PBEsol predicts that RhCo3P (Pm-3m) has an E$_{form}$ of 0.46 eV/atom.
MS1 gives Ta$_{2}$Co$_{3}$NiSi$_{4}$ (#21) (remark: doubtful: it includes the strain energy of another functional's geometry) an E$_{form}$ of -0.39 eV/atom.
PBEsol predicts that CuSn2Te3 (Immm) has an E$_{form}$ of -0.14 eV/atom.
optB88-vdW predicts that La$_{3}$Pd$_{4}$Zn$_{4}$ (#71) (remark: doubtful: it includes the strain energy of another functional's geometry) has an E$_{form}$ of -0.74 eV/atom.
PBEsol gives Nb$_{4}$MoIr$_{3}$ (#139) an E$_{form}$ of -0.27 eV/atom.
r2SCAN-L predicts that Ca2LaAg2Ga7 (R-3m) (remark: doubtful: it includes the strain energy of another functional's geometry) has an E$_{form}$ of -0.40 eV/atom.
MS-PBEl gives CoAl$_{6}$ (#166) (moments aligned ferromagnetically) (remark: doubtful: it includes the strain energy of another functional's geometry) an E$_{form}$ of -0.09 eV/atom.
rMS-RPBEl predicts that TaNiPd (#59) (remark: doubtful: it includes the strain energy of another functional's geometry) has an E$_{form}$ of -0.39 eV/atom.